Computed values

Within HSE06 hybrid DFT, LiPSr [P6̄m2] (+2.4% biaxial strain in the (11-20) plane) is found to have a lattice constant a of 4.341 Å, a lattice parameter c of 4.342 Å, a theoretical density of 2.991 g/cm³, a mean nearest-neighbour (NN) spacing of 2.738 Å, a min. Sr–1NN distance of 3.272 Å and a longest center-to-vertex distance in the Sr coordination polyhedron of 3.359 Å.
Within r2SCAN meta-GGA, AgO₂Pd [C2/m] is found to have a lattice constant a of 13.08 Å, a unit-cell parameter b of 3.031 Å, a lattice parameter c of 6.172 Å, a theoretical density of 7.503 g/cm³, a mean nearest-neighbour (NN) spacing of 2.029 Å and a conventional unit-cell parameter β of 117.0 degrees.
CuS₂Y [Cm] was studied in DFT (PBEsol), where its lattice constant a equals 6.688 Å, its unit-cell parameter b equals 3.862 Å, its lattice parameter c equals 6.036 Å, its theoretical density equals 4.613 g/cm³, its mean nearest-neighbour (NN) spacing equals 2.379 Å and its mean shortest distance from S to any other atom equals 2.298 Å.
Within r2SCAN meta-GGA, fluorite CdF₂ [Fm3̄m] (-1.5% uniaxial strain along [111]) is found to have a lattice constant a of 5.399 Å, a theoretical density of 6.351 g/cm³, a mean nearest-neighbour (NN) spacing of 2.314 Å, a min. Cd–1NN distance of 2.314 Å, a longest center-to-vertex distance in the Cd coordination polyhedron of 2.346 Å and an average lateral strain of 0.609 %. In experiments on unstrained CdF2 (Fm-3m), the density is 6.33 g/cm³ (298 K). In experiments on unstrained CdF2 (fluorite, Fm-3m), a = 5.4 Å (298 K).